First-principles data

Crystal	System	Functional	Remark	Result
Y substituting for Zr paired with an O vacancy at the 180° domain wall on (010) in polar orthorhombic (Pca2₁) ZrO2	with the tetragonal pattern kept and the polar layers in register, charge +1, defect at (0, 0, 0) and (-0.25, -0.25, 0.25) of the non-polar parent's cell, 3-fold O site, one defect per 54 Å² of wall, wall moving with oxygen staying in its cation tetrahedron	HSE06 on r²SCAN+rVV10 geometries	not checked against measurements	E_b of the pristine domain wall (same wall area) 0.041 eV
H2O + Hf(OH)3(OAl(OH)2(H2O)) → Al(OH)3(H2O) + Hf(OH)4 (in water)	undissociated molecules at 1 mol/L in pure water, no explicit solvent	PBE0-D3(BJ)/SMD//B3LYP-D4	checked against only a few measurements	free-energy change ΔG from reactants to products at 25 °C 16.4 kJ mol⁻¹
polar orthorhombic (Pca21) HfO2 with Al on 12.5% of the cation sites and compensating vacancies on 3.12% of the O sites, with the dopants clustered on neighbouring sites	stress-free, Hf28Al4O62 cell, lowest unconstrained path found for polarization reversal in 32 formula units	LDA	not checked against measurements	activation barrier for ferroelectric switching 49.6 meV per formula unit
F_O in amorphous In-Zn oxide (In:Zn = 1:5)	-	DD-PBE0	a learned potential made the glass; not checked against measurements; some of its traps are shallow in r2SCAN, and may ionise in a larger cell	standard deviation among sites of the thermodynamic charge transition level (+1/-1) 0.26 eV
otherwise H-terminated 4H-SiC(000-1)	reaction SiHCl(g) → SiHCl* (addition to dangling bonds; the Si atom bridges the two sites) at two neighbouring top atoms (bare C and bare C), 0.98 nm² cell	transition-state theory on ωB97M-V//r²SCAN+rVV10	r2SCAN+rVV10 missed its lab check on barriers; a spin crossing wasn't calculated; the saddle may be that of another motion	log10 k (s⁻¹) for barrier crossing from the adsorbed state, 1100 °C 12.0; log10 k (s⁻¹) for barrier crossing from the adsorbed state, 1350 °C 12.0; log10 k (s⁻¹) for barrier crossing from the adsorbed state, 1600 °C 12.1
beta-trisilicon tetranitride	C_N center, charge -1, Cs symmetry, local vibrational mode: the only one	HSE06 at r²SCAN's lattice	may lie within the host's longitudinal optical band	harmonic vibrational frequency 1178 cm⁻¹
bare Cu(111) surface	reaction benzotriazole → C6H5N3* (with its ring open), 0.88 nm² cell, gas at 10 Pa	transition-state theory on rev-vdW-DF2//r²SCAN+rVV10	this method missed its lab check on sticking probabilities; with estimated vibrations	log10 of the rate constant from the adsorbed state in s⁻¹ at 250 °C 3.7
bare Ru(0001) surface	reaction Ru(EtCp)2 → C14H17Ru* + H* (by C-H scission; Ru(EtCp)2 = bis(ethylcyclopentadienyl)ruthenium), 1.01 nm² cell	r²SCAN+rVV10	crowded by its periodic images	d_TS(C–H) of the bond cleaved in the reaction 1.51 Å; lower bound on the imaginary frequency along the reaction coordinate at the transition state 857 cm⁻¹; zero-point energy of the transition state less that of the separated reactants -0.41 eV
acetylacetone (enol) adsorbed on chlorinated monoclinic HfO2(-111), with 2.3 terminal Cl and 6.9 bridging Cl per nm²	coverage 0.76 per nm², intact	r²SCAN+rVV10	-	deformation energy of the substrate 0.01 eV; energy cost of distorting the adsorbate from its free geometry to its adsorbed geometry 0.01 eV; interaction energy of the strained adsorbate and surface in the distortion/interaction analysis -0.58 eV; adsorption energy contribution from nonlocal vdW correlation -0.36 eV
amorphous InGaZnO4 with 6.9×10¹⁴ OH/cm²	reaction O-H* + HfCl4 → O-HfCl3* + HCl (first ligand exchange), 1.16 nm² cell	HSE06-D3(BJ)//r²SCAN+rVV10	not checked against measurements; a more strongly bound state lies off this path; one patch of a glass that a learned potential made	precursor-state adsorption energy before reaction (negative = bound) -2.83 eV
gas-phase reaction [CaBr2]2 → 2 CaBr2	-	PBE0-D3(BJ)	not checked against measurements	dissociation enthalpy at 298 K 207.2 kJ mol⁻¹; entropy of reaction, ΔS_rxn (T = 298 K, P = 1 bar) 159 J/(mol K)
gaseous BHFCl	name: chlorofluoroborane	CCSD(T)//ωB97X-D3(BJ)	-	IP_vert 12.46 eV; adiabatic IP 12.07 eV